Calculated properties

Compound	Space group	System	Functional	Result
C16H6S6	C2/c	at 6 GPa	r2SCAN+D3(BJ)	calculated band-gap energy 1.04 eV
MnPd₄CuGa₂	P4/mmm	at p = 6 GPa	DFT-PBEsol	magnetic moment 0.00 μ_B/atom
YTaS₄	P2/m	-	rVV10	shear modulus (VRH average) 24.23 GPa; Hill-averaged Young's modulus 59.87 GPa; Poisson's ratio (Voigt–Reuss–Hill average) 0.235
Ta5Nb3	P4/mmm	+0.75% biaxial strain in the (001) plane	DFT-r2SCAN	lattice constant a 3.330 Å; unit cell dimension c 13.12 Å; mass per unit volume 13.50 g/cm3; average nearest-neighbor distance 2.864 Å; shortest Nb–neighbor distance in the first coordination shell 2.862 Å; longest Nb bond length in the first coordination shell 2.871 Å